[r2SCAN] YScAgIn (F-43m): N(E) within ~0.2 eV of E_F = 0.709 states/eV per atom, ⟨v_F⟩ = 2.886 10⁵ m/s, Drude plasma energy ħω_p averaged over directions = 2.943 eV, product of resistivity and electron mean free path, averaged over directions = 20.57 10⁻¹⁶ Ω m²
[r2SCAN] Cu2Co2PtNi (P4/mmm): mass per unit volume = 11.57 g/cm3, average nearest-neighbor distance = 2.510 Å, unit cell dimension a = 2.597 Å, c lattice constant = 10.61 Å, mean distance d_avg of the 8 nearest atoms from the Cu site = 2.499 Å
[LDA] MgScGa (P6_3/mmc): calculated bandgap energy = 0.0 eV
[PBEsol] NbW2MoB4 (Amm2): bulk elastic modulus = 330 GPa